r2SCAN + Boltzmann transport with a constant mean free path predicts that B11 TiAu (P4/nmm) (r2SCAN structure) (remark: not checked against measurements) has a transverse orbital magnetoresistance Δρ/ρ (averaged over three axes, with field times mean free path at 100 T nm) of 0.25 %, a transverse orbital magnetoresistance Δρ/ρ (averaged over three axes, with field times mean free path at 1000 T nm) of 15 %, a longitudinal orbital magnetoresistance Δρ/ρ (averaged over three axes, with field times mean free path at 100 T nm) of 0.10 % and a longitudinal orbital magnetoresistance Δρ/ρ (averaged over three axes, with field times mean free path at 1000 T nm) of 4.7 %.

HSE06 + Boltzmann transport with a constant mean free path predicts that SrMgIn3 (I-4m2) (r2SCAN structure) (remark: not checked against measurements) has a transverse orbital magnetoresistance Δρ/ρ (averaged over three axes, with field times mean free path at 100 T nm) of 1.0 %, a transverse orbital magnetoresistance Δρ/ρ (averaged over three axes, with field times mean free path at 1000 T nm) of 32 %, a longitudinal orbital magnetoresistance Δρ/ρ (averaged over three axes, with field times mean free path at 100 T nm) of 0.29 % and a longitudinal orbital magnetoresistance Δρ/ρ (averaged over three axes, with field times mean free path at 1000 T nm) of 9.0 %.